DFT results

## Tc2Mo2Ba5O15 in P6_3/mmc, no. 194
r2SCAN+U results
cell volume per atom: 14.0 A^3/atom